crystal	symmetry	system	theory	remark	¹⁷⁷Hf isotropic hyperfine parameter a_iso [MHz]	dipolar ¹⁷⁷Hf hyperfine coupling constant T (A∥ = a_iso + 2T) [MHz]
HfO2	Pca21	vacancy–vacancy complex (V_O–V_O), charge -1, spin 1/2, on the O site with 4 Hf at a mean 2.18 Å and the O site with 4 Hf at a mean 2.18 Å, about C1 symmetry, nucleus: Hf with 7 O at 2.03 to 2.26 Å, 3.48 Å from the atom with the most spin	PBEsol on HSE06 geometries	hardly checked against measurements for such a metal; this charge is never the stable one; the electron may be partly the host's own; the orbital term is left out, and may be large; the isotropic part lacks core polarization	13.3	-0.49